DFT results

At the r2SCAN+D3(BJ) level, C<sub>8</sub>H<sub>8</sub>O<sub>2</sub>Se<sub>2</sub> [P-1] (fixed C<sub>8</sub>H<sub>8</sub>O<sub>2</sub>S<sub>2</sub> cell) shows a mean electron effective mass of 1.41 m_e.
At the HSE06 level, MgNa<sub>2</sub>SnS<sub>4</sub> [I-4] (remark: doubtful: it relaxed to a cell whose proportions differ from the given one's by over 8%) shows a calculated band gap of 3.57 eV.
At the SOGGA level, Rb<sub>2</sub>I<sub>3</sub>BrF<sub>2</sub> [Cmcm] (Amm2-ordered, unlike-pair fraction 50%) (remark: doubtful: it includes the strain energy of another functional's geometry) shows a formation energy of -1.46 eV/atom.
According to HSE06, Cu<sub>4</sub>AlGa [Pmmm] has a density of states within about 0.4 eV of the Fermi level of 0.189 states/eV per atom.
According to vdW-DF3-opt1, Zr<sub>2</sub>C<sub>3</sub> [Cmcm] (fixed Zr<sub>2</sub>B<sub>3</sub> cell) has a density of states within about 0.2 eV of the Fermi level of 0.284 states/eV per atom.
At the PET-MAD-S 1.6 (machine-learned potential) level, NaLa2TlSe3S [C2/m] (C2/m order with 42% unlike pairs) shows a formation energy of -1.87 eV/atom.
At the HSE06 level, Hf<sub>2</sub>PdN [Cmcm] (uniaxial strain ∥ [100]: +3%) shows a density of states within about 0.2 eV of the Fermi level of 0.488 states/eV per atom, an energy relative to the unstrained cell of 10.05 meV/atom and a uniaxial stress, positive in tension of 7.580 GPa.
According to rev-vdW-DF2, arsenic monoselenide [Cmc2<sub>1</sub>] (pressure: 4.5 GPa) has a density of states within about 0.4 eV of the Fermi level of 0.386 states/eV per atom.
At the LDA level, ordered In<sub>0.2</sub>Ga<sub>0.2</sub>Al<sub>0.6</sub>P [R3m] (+3.6% (0001) biaxial strain, out-of-plane dimension fixed) shows a calculated band gap of 0.87 eV.
At the r2SCAN+rVV10 level, URuB<sub>4</sub> [Cmmm] (uniaxial strain ∥ [001]: +1%) shows a volume of 10.0 Å³/atom.
According to AM05, Y<sub>3</sub>AsO<sub>6</sub> [R-3] has a calculated smallest direct gap of 2.925 eV.
According to SCAN0, B<sub>3</sub>P<sub>2</sub>As [Pmm2] has a calculated band gap of 2.67 eV.
According to WC, Li<sub>2</sub>AgF<sub>3</sub> [P-3m1] has a mean electron effective mass of 1.01 m_e.
According to HSE12, MgCuP [P4/nmm] has a calculated band gap of 0.86 eV.
According to r2SCAN+rVV10, SnHfSSe3 [Pm] (on the lattice of SnTiSSe3) has a density of states within about 0.2 eV of the Fermi level of 0.130 states/eV per atom, a shear modulus (Hill average) of 22.89 GPa, a Young's modulus (Hill average) of 59.03 GPa and a Poisson's ratio (Hill average) of 0.289.
According to WC, NiPbH<sub>6</sub> [R-3m] has a calculated band gap of 2.14 eV.
According to LDA+SOC, L12-ordered CoPt<sub>3</sub> (uniaxial strain ∥ [001]: -0.5%) has a density of states within about 0.2 eV of the Fermi level of 1.414 states/eV per atom, a largest spin moment on one atom of 1.722 μB and a largest orbital moment on one atom, in size of 0.055 μB. When unstrained CoPt3 (L1_2 ordered, Pm-3m) is measured, the ordered moment is 1.64 μB (for Co, bulk, chemically ordered, polarized neutron scattering).
According to rVV10, C<sub>2</sub>Cl<sub>4</sub>N<sub>3</sub>As [Cmcm] has a volume of 19.7 Å³/atom.
According to PET-OMat-S (machine-learned potential), Ir3Co4 [R3m] has a lowest optical phonon at the zone centre (negative if imaginary) of 51.70 cm⁻¹.
According to HSE06, SrPdBr<sub>6</sub> [R-3] (uniaxial strain ∥ [1-100]: +2%) has a calculated band gap of 1.83 eV.
According to PET-OMat-S (machine-learned potential), Sr<sub>2</sub>Au<sub>3</sub>ZnGa<sub>4</sub> [P-4m2] (remark: without LO-TO splitting) has a highest zone-center phonon frequency of 166 cm-1.
At the HSE06 level, Sc3B2N5 [I-4m2] shows a calculated band gap of 1.84 eV.
At the evGW0@r2SCAN level, SnIBr<sub>2</sub> [C2/m] (under biaxial strain of -3% in the (001) plane, other dimensions fixed) shows a calculated band gap of 4.38 eV.
At the PET-OMat-S (machine-learned potential) level, SrCdGeSe4 [Ama2, #40] (remark: without LO-TO splitting) shows a highest zone-center phonon frequency of 279 cm-1.
At the r2SCAN level, Ru<sub>2</sub>CoAgAl<sub>6</sub> [Amm2] shows a longest distance from Ag to its first shell of neighbours of 3.109 Å.
At the PBEsol level, BiSb<sub>3</sub>S<sub>3</sub>Te<sub>3</sub> [Imm2] (pressure: 6 GPa) shows a volume of 24.4 Å³/atom.
According to LDA (VWN), In<sub>3</sub>Sn [P6<sub>3</sub>/mmc] (remark: doubtful) has a density of states within about 0.2 eV of the Fermi level of 0.481 states/eV per atom.
At the SG4 level, HfTa<sub>3</sub>Mo<sub>4</sub> [P4/mmm] shows a volume of 16.7 Å³/atom.
According to r2SCAN, AuSnSb [C2] has a mean distance from the Sb site to its 4 nearest neighbours of 2.777 Å.
At the r2SCAN level, Fe<sub>2</sub>NiAl<sub>3</sub> [P4/mmm] (fixed Fe<sub>2</sub>IrAl<sub>3</sub> cell) shows a density of states within about 0.2 eV of the Fermi level of 0.766 states/eV per atom, a spin polarisation near the Fermi level of -51.08 % and a largest spin moment on one atom of 2.093 μB.
According to AM05+SOC, CuSiO3 [Pmma] (-2.4% biaxial strain in the (001) plane) (remark: not the ground state) has a largest spin moment on one atom of 0.623 μB and a largest orbital moment on one atom, in size of 0.063 μB.
According to PBEsol, SrMgYTaO<sub>6</sub> [F-43m] (remark: doubtful: two programs disagree under PBEsol) has a mean electron effective mass of 0.85 m_e.